Computed values

[HSE06 hybrid DFT] w-AlN, Ge-on-N substitution, charge 0, spin 1/2, about C1 symmetry, nucleus: Al with 3 N at 1.88 to 1.89 Å and 1 Ge at 2.26 Å, 2.26 Å from the atom with the most spin (remark: the isotropic part lacks core polarization): ²⁷Al Fermi contact coupling A_iso = -14.5 MHz, axial part b of the aluminum-27 hyperfine interaction (A∥ = A_iso + 2b) = 0.59 MHz
[HSE06 hybrid DFT] alpha-Al₂O₃, Cu at an interstitial site, charge +2, spin 1/2, about Ci symmetry, nucleus: Al with 6 O at 1.82 to 2.07 Å, 3.7 Å from the atom with the most spin, mean of 4 alike (remark: the isotropic part lacks core polarization): ²⁷Al Fermi contact coupling A_iso = 1.84 MHz, axial part b of the aluminum-27 hyperfine interaction (A∥ = A_iso + 2b) = 0.73 MHz